First-principles data

| formula | space group | case | theory | remark | result |
|---|---|---|---|---|---|
| Hf₃Nb₂Mo₃C₄ | P3m1 | rhenium atom occupying a molybdenum lattice site (site 2 of 3), on 1 of 12 sublattice sites | HSEsol | doubtful: the cells may differ in a second way, such as a distortion that only some of them made, so their differences needn't come from the stated change | D(E) averaged from about 0.4 eV below to about 0.4 eV above E_F 0.514 states/eV per atom |
| Ca3TlN | Pm-3m | - | DFT-LDA | - | D(E) averaged from about 0.4 eV below to about 0.4 eV above E_F 0.702 states/eV per atom |
| HfMoFe₄ | F-43m | neutral molybdenum-on-hafnium antisite, 24-atom supercell | DFT (PBEsol) | - | D(E) averaged from about 0.4 eV below to about 0.4 eV above E_F 1.328 states/eV per atom; DOS spin polarization near E_F -2.74 %; total spin magnetic moment of the cell 17.42 μB; largest single-site spin moment (m_max) 1.569 μB |
| Mg₂PdNi | P4/mmm | - | DFT (PBEsol) | - | D(E) averaged from about 0.4 eV below to about 0.4 eV above E_F 0.361 states/eV per atom |
| NbN | P-62m | - | OFR2 | - | D(E) averaged from about 0.4 eV below to about 0.4 eV above E_F 0.157 states/eV per atom |
| Pd4Pt2Ge3 | Amm2 | - | r2SCAN+SOC | - | D(E) averaged from about 0.4 eV below to about 0.4 eV above E_F 0.230 states/eV per atom |
| PtNb2S4Se2 | C2/m | neutral Pt-on-S antisite (next to 3 Nb), 27-atom cell | DFT-LDA | - | D(E) averaged from about 0.4 eV below to about 0.4 eV above E_F 0.197 states/eV per atom |
| GaAlBi₂ | R3m | neutral bismuth monovacancy (next to 3 Al and 1 Ga), 28-atom supercell | HSE06 hybrid DFT | - | D(E) averaged from about 0.4 eV below to about 0.4 eV above E_F 0.316 states/eV per atom |
| TiHf₂TaSe₈ | P2/m | antimony atom occupying a selenium lattice site (site 2 of 4), on 1 of 16 sublattice sites | rVV10 | - | D(E) averaged from about 0.4 eV below to about 0.4 eV above E_F 0.373 states/eV per atom |
| UCu₂Si₂ | I4/mmm | strontium atom occupying a uranium lattice site, on 1 of 5 sublattice sites | rVV10 | - | D(E) averaged from about 0.4 eV below to about 0.4 eV above E_F 0.869 states/eV per atom; DOS spin polarization near E_F 64.68 %; total spin magnetic moment of the cell 9.299 μB; largest single-site spin moment (m_max) 2.083 μB |
| Au₅AgZn₄ | P4/mmm | - | DFT (PBEsol) | - | D(E) averaged from about 0.4 eV below to about 0.4 eV above E_F 0.247 states/eV per atom |
| LaSc₃Al₈ | P3m1 | neutral aluminum monovacancy (next to 6 Al, 2 La and 4 Sc), 36-atom supercell | HSE06 hybrid DFT | - | D(E) averaged from about 0.4 eV below to about 0.4 eV above E_F 0.493 states/eV per atom |
| Ru₅Rh₄Pt | Pm | neutral ruthenium-on-rhodium antisite (next to 2 Pt, 6 Rh and 4 Ru), 40-atom supercell | DFT (PBEsol) | - | D(E) averaged from about 0.4 eV below to about 0.4 eV above E_F 1.133 states/eV per atom |
| IrPtCuAl | F-43m | neutral platinum monovacancy, 32-atom supercell | LAK | - | D(E) averaged from about 0.4 eV below to about 0.4 eV above E_F 0.424 states/eV per atom |
| Ca₃Zn | Cmcm | zirconium atom occupying a calcium lattice site (6-fold site), on 1 of 18 sublattice sites | DFT (PBEsol) | - | D(E) averaged from about 0.4 eV below to about 0.4 eV above E_F 1.099 states/eV per atom |
| YLu₃As₂SbBi | Pm | - | BEEF-vdW | - | D(E) averaged from about 0.4 eV below to about 0.4 eV above E_F 0.174 states/eV per atom |
| Sr₂CoAuN | P4/mmm | - | HSE06 hybrid DFT | - | D(E) averaged from about 0.4 eV below to about 0.4 eV above E_F 0.365 states/eV per atom |
| Pd2AuSe3 | P-3m1 | - | rev-vdW-DF2 | - | D(E) averaged from about 0.4 eV below to about 0.4 eV above E_F 0.366 states/eV per atom |
| AgRh₅Se₈ | I-4m2 | neutral rhodium monovacancy (4-fold site), 28-atom supercell | r2SCAN meta-GGA | - | D(E) averaged from about 0.4 eV below to about 0.4 eV above E_F 0.542 states/eV per atom |
| WC-type HfS | P-6m2 | - | r2SCAN meta-GGA | - | D(E) averaged from about 0.4 eV below to about 0.4 eV above E_F 0.087 states/eV per atom |
| V₄MoCr₃ | Pmmm | neutral chromium monovacancy (14-fold site), 32-atom supercell | DFT (PBEsol) | - | D(E) averaged from about 0.4 eV below to about 0.4 eV above E_F 1.024 states/eV per atom |
| Ba₂MgRuO₆ | Fm-3m | manganese atom occupying a ruthenium lattice site, on 1 of 4 sublattice sites | HSE06 hybrid DFT | not the ground state | D(E) averaged from about 0.4 eV below to about 0.4 eV above E_F 0.246 states/eV per atom; DOS spin polarization near E_F 66.38 %; total spin magnetic moment of the cell 7 μB; largest single-site spin moment (m_max) 2.787 μB |
| TiCuAl | I4mm | - | DFT (PBEsol) | - | D(E) averaged from about 0.4 eV below to about 0.4 eV above E_F 0.705 states/eV per atom |
| TiWCo₄ | P-6m2 | neutral cobalt monovacancy (site 2 of 3), 36-atom supercell | r2SCAN meta-GGA | - | D(E) averaged from about 0.4 eV below to about 0.4 eV above E_F 1.161 states/eV per atom; DOS spin polarization near E_F -20.94 %; total spin magnetic moment of the cell 34.31 μB; largest single-site spin moment (m_max) 1.667 μB |